We ran PBEsol+D3(BJ) on a 2D slab of BiSbOS₂ (remark: doubtful: it includes the strain energy of another functional's geometry) and found that its mixing enthalpy ΔH_mix with respect to Sb₂OS₂ and Bi₂OS₂ in the same 2D structure is 2.445 meV atom⁻¹.